DFT results

[r2SCAN-D4//ωB97X-D3(BJ)] the gas-phase dissociation Se(OH)(OiPr) → Se(OH) + OiPr (remark: not checked against measurements): bond dissociation energy at 0 K = 2.36 eV